DFT results

- Si at the Σ11 (113)[1-10] symmetric tilt grain boundary in fcc Ir, substituting for Ir, 2.72 solute atoms per nm²: r2SCAN + Landauer transport (remark: this method missed its lab check on pure metals' clean boundaries; may not be converged) RA_doped − RA_clean 0.188 fΩ m², RA 0.473 fΩ m², mean probability of electron backscattering at the interface 49.1 %, areal Landauer conductance 1.038 ×10¹⁵ S/m²
- organosilicate glass (SiCOH) with CH2 as a quarter of its bridges (modelled as Si32C16O48H32), reaction Si-O + HBr → Si-Br + H-O of one molecule with one Si-O bond, at one 1.6 Å bond picked as typical, with the attacked Si bonded to 4 O, and the leaving O to 2 Si at an angle of 158° to the bond: PBE0-D3(BJ) on r2SCAN+rVV10 geometries (remark: the same calculation in r2SCAN+rVV10 missed its lab check on reaction energies; the glass is a bond-switching model; the attacked bond doesn't fully break) reaction energy relative to the gas-phase molecule and the pristine glass (negative = exothermic) 1.14 eV